[r2SCAN on r2SCAN+rVV10 geometries] free-standing Hf0.5Zr0.5O2 slab (parent phase: tetragonal P42/nmc, orientation: (100), cation layers: 8), Miller indices referred to a 3.6 × 3.6 × 5.2 Å cell, alternating Hf and Zr planes, 1 HF adsorbed per 37 Å² cell on each surface (remark: not checked against measurements): energy of the uncleaved crystal above the bulk monoclinic phase (space group P21/c) = 113.7 meV per cation